DD-PBE0 on HSE06 geometries predicts that the point defect Re<sub>Ga</sub> in InGaZnO<sub>4</sub> [P2/m] (Ga and Zn ordered in rows, charge +1, spin 3/2, about C1 symmetry, nucleus: In with 6 O at 2.13 to 2.25 Å, 3.7 Å from the atom with the most spin) (remark: the sign means little, as η is near 1) has a C<sub>Q</sub>(¹¹⁵In) of -167 MHz. DD-PBE0 on HSE06 geometries gives the point defect In<sub>Hf</sub> in ferroelectric orthorhombic HfO<sub>2</sub> (charge +1, spin 1, about C1 symmetry, nucleus: In with 7 O at 2.06 to 2.44 Å, part of the defect, 2.33 Å from the atom with the most spin) (remark: a lower, rearranged state exists; the electron may be partly the host's own) a C<sub>Q</sub>(¹¹⁵In) of -182 MHz and an atomic spin population (Voronoi partitioning) of -0.002 electrons.